SevenNet-0 (machine-learned potential) run on Li2OsRuF12 (C2) (remark: without LO-TO splitting) finished: highest optical phonon frequency at Γ = 629 cm^-1
rev-vdW-DF2 run on H2Mn2O3 (P-3m1) (remark: not the ground state) finished: density = 3.926 g/cm^3, average distance from each atom to its closest neighbor = 1.501 Å, cell length a = 3.236 Å, c = 7.458 Å, mean bond length between the Mn site and its 6 nearest neighbours = 2.212 Å
DFT (r2SCAN) run on Mg3VIr4 (R-3m) finished: computed electronic band gap = 0.00 eV
DFT (r2SCAN) run on BaPdNiAl5 (Imm2) finished: computed electronic band gap = 0.00 eV
DFT (PBEsol) run on Ti3GaC (Pm-3m) finished: lowest optical-branch frequency at the BZ center (negative for an imaginary mode) = 166.1 cm^-1
rVV10+SOC run on TaPtS2Se2 (Pm) finished: density of states within about 0.2 eV of the Fermi energy = 0.521 states/eV per atom
DFT (r2SCAN) run on Hg3Al2Se6 (R3) finished: ΔHf = -0.57 eV atom⁻¹
DFT (r2SCAN) run on Zr8SiC3 (R-3m) finished: ΔHf = -0.61 eV atom⁻¹